Al at the fcc Cu Σ13(320)[001] STGB, areal solute density 1.45 atoms/nm² by r²SCAN (remark: this method missed its lab check) => segregation energy at the most stable site, relative to the most stable site in bulk Cu (negative = bound) -0.21 eV